Simulation summary

Formula & Symmetry & Theory & Remark & Enthalpy of mixing ΔH_mix from the P213 end members PdSi and PdGe [meV/atom] \\
\hline
Pd4SiGe3 & R3 & r2SCAN & doubtful: it includes the strain energy of another functional's geometry & 5.570 \\
Pd2SiGe & P21 & revPBE & doubtful: it includes the strain energy of another functional's geometry & -9.016 \\